DFT results

Crystal & Space group & System & Theory & Result \\
\hline
Ba$_4$Sr$_{12}$LaAsS$_{16}$ & P-1, #2 & - & r2SCAN+rVV10 & modulus of elasticity in shear 33 GPa; Young modulus 82 GPa \\
InGeAsO$_6$ & P312, #149 & neutral V$_{O}$ defect & HSE06 hybrid DFT & vacancy-induced change in total magnetic moment 0.00 μ_B \\